First-principles data

## C1 Ga1 Ti6 [R-3, rhombohedral], point defect N<sub>C</sub>, 1/4 substitution
HSEsol results
N(E) within ~0.4 eV of E<sub>F</sub>: 0.571 states/eV per atom

## As2 Np1(100) surface [P4/nmm, tetragonal], film 5.9 angstroms in thickness
DFT-PBEsol results
average nearest-neighbour interatomic distance: 2.739 Å
extent of the slab's atomic coordinates along the surface normal: 3.764 Å
smallest interatomic separation: 2.713 Å

## hexagonal diamond Si [P63/mmc], F substituting for Si, 1 in 36
DFT-r2SCAN results
cell length a: 3.814 Å
c-axis lattice parameter: 6.390 Å
⟨d⟩ from the doped site to its 4 NNs: 2.575 Å
lattice volume change on a per-atom basis: 0.033 %

## Co1 F6 Os1 [R-3, rhombohedral]
r²SCAN+rVV10 results
remark: doubtful: the run may have ended in a false, metastable or unconverged electronic or spin state
formation enthalpy: -1.99 eV atom⁻¹

## Mo1 P2 V1 [P-3m1, trigonal]
vdW-DF3-opt1 results
remark: doubtful: it includes the strain energy of another functional's geometry
formation enthalpy: -0.79 eV atom⁻¹

## Al1 Ta6 W5 [C2/m, monoclinic], point defect Re<sub>W</sub> (site 3 of 3), 1/10 substitution
HISS results
N(E) within ~0.4 eV of E<sub>F</sub>: 0.529 states/eV per atom

## Au1 Bi2 Ca1(100) surface [I4/mmm, tetragonal], film 9.4 angstroms in thickness
DFT-r2SCAN results
calculated energy gap: 0.00 eV

## MnFe3Pt2Al6 [I4mm]
DFT-PBEsol results
net magnetic moment μ: 0.20 μB/atom

## 1T-ZrTe2 [P-3m1], Ca substituting for Zr, 1 in 9
DFT-HSE06 results
remark: doubtful: it includes the strain energy of another functional's geometry
ΔE<sub>sub</sub>: 0.92 eV

## Bi1 In2 La1 O6 [Pmn2<sub>1</sub>, orthorhombic]
DFT-r2SCAN results
formation enthalpy: -2.20 eV atom⁻¹

## Ag1 Au1 Sr1 [P-6m2, hexagonal]
DFT-PBEsol results
softest optical mode frequency at q = 0 (negative if unstable): 62.18 cm-1

## PtAg3 [C2/m], (010) surface, 7.1 Å film
DFT-r2SCAN results
average nearest-neighbour interatomic distance: 2.758 Å
extent of the slab's atomic coordinates along the surface normal: 5.695 Å
smallest interatomic separation: 2.605 Å

## α′-Ag<sub>3</sub>In, point defect Mg<sub>In</sub>, 1/8 substitution
DFT (LDA) results
N(E) within ~0.4 eV of E<sub>F</sub>: 0.299 states/eV per atom

## CrPS4 [C2/m], Sb substituting for P, 1 in 6
r²SCAN+rVV10 results
total magnetization of the cell: 18 Bohr magnetons
largest single-site spin moment (m<sub>max</sub>): 2.852 Bohr magnetons

## Al4 Cu1 Ru1 [P4/nbm, tetragonal]
PET-OMAD-S (machine-learned potential) results
volume per atom: 15.1 A^3/atom

## C2 Mo1 Ti1(10-10) surface [R-3m, rhombohedral], film 3.5 angstroms in thickness
N12-SX results
N(E) within ~0.2 eV of E<sub>F</sub>: 0.287 states/eV per atom

## chalcopyrite CuInSe2 [I-42d], Pb substituting for Cu, 1 in 8
DFT-r2SCAN results
cell length a: 5.897 Å
c-axis lattice parameter: 11.89 Å
⟨d⟩ from the doped site to its 4 NNs: 2.907 Å
lattice volume change on a per-atom basis: 5.125 %

## Ge2 Pt7 Zr1(100) surface [I4/mmm, tetragonal], film 6.0 angstroms in thickness
DFT-r2SCAN results
average nearest-neighbour interatomic distance: 2.563 Å
extent of the slab's atomic coordinates along the surface normal: 4.336 Å
smallest interatomic separation: 2.467 Å

## Al2 Pt5 Zn1 [Cmmm, orthorhombic], point defect v<sub>Zn</sub><sup>×</sup>, periodic cell with 32 atoms
DFT-r2SCAN results
N(E) within ~0.4 eV of E<sub>F</sub>: 0.323 states/eV per atom

## Ir3 Ru1(11-20) surface [R-3m, rhombohedral], film 5.4 angstroms in thickness
PET-OMat-S (machine-learned potential) results
E<sub>surf</sub>: 2.90 J m⁻²

## Ag1 Mg1 Pd1 Sr1(11-20) surface [R3m, rhombohedral], film 11.5 angstroms in thickness
DFT-HSE06 results
vacuum work function: 3.23 eV

## Ge1 N2 Zn1(11-20) surface [R3m, rhombohedral], film 9.6 angstroms in thickness
DFT-r2SCAN results
E<sub>vac</sub> − E<sub>CBM</sub>: 4.91 eV

## Ga5 Ru1 Y1 [P4/mmm, tetragonal], point defect Ag<sub>Ru</sub>, 1/4 substitution
DFT (LDA) results
N(E) within ~0.4 eV of E<sub>F</sub>: 0.338 states/eV per atom

## Co2 Ga3 Mn1 [P4/mmm, tetragonal]
DFT-HSE06 results
remark: doubtful: it includes the strain energy of another functional's geometry
formation enthalpy: -0.04 eV atom⁻¹

## Cu2GeTe3 [Cm]
BEEF-vdW results
volume per atom: 28.5 A^3/atom

## Bi2 Ge1 Sn1 Te5 [R3m, rhombohedral]
DFT-HSE06 results
calculated largest gap near E<sub>F</sub>: 0.419 eV
calculated E<sub>gap</sub> (HOMO-LUMO): 0.419 eV

## ordered SrSnZn<sub>0.5</sub>Cd<sub>0.5</sub>Sb<sub>2</sub> [Cm, monoclinic]
DFT-r2SCAN results
N(E) within ~0.4 eV of E<sub>F</sub>: 0.138 states/eV per atom
enthalpy of mixing ΔH<sub>mix</sub> from the Cmc21 end members SrSnZnSb<sub>2</sub> and SrSnCdSb<sub>2</sub>: 2.758 meV atom⁻¹

## RbAu3Si [R3m], (11-20) surface, 6.8 Å film
TASK results
E<sub>vac</sub> − E<sub>CBM</sub>: 3.04 eV

## Ti9InAl2 [P4/mmm], neutral Ti vacancy (site 2 of 4), 24-atom cell
MS-B86bl results
N(E) within ~0.4 eV of E<sub>F</sub>: 1.209 states/eV per atom

## Au3 Ni1(110) surface [P4/mmm, tetragonal], film 8.2 angstroms in thickness
DFT-HSE06 results
remark: doubtful
N(E) within ~0.2 eV of E<sub>F</sub>: 0.400 states/eV per atom

## Cu1 Lu1 O2(11-20) surface [R-3m, rhombohedral], film 5.1 angstroms in thickness
r²SCAN+rVV10 results
ionization energy: 3.76 eV

## Al2 Mn1 [Cmcm, orthorhombic], point defect Tl<sub>Al</sub> (next to 6 Al and 6 Mn), 1/24 substitution
DFT-r2SCAN results
remark: not the ground state
cell length a: 3.747 Å
cell parameter along the b axis: 12.16 Å
c-axis lattice parameter: 3.759 Å
⟨d⟩ from the doped site to its 12 NNs: 2.794 Å
lattice volume change on a per-atom basis: 2.372 %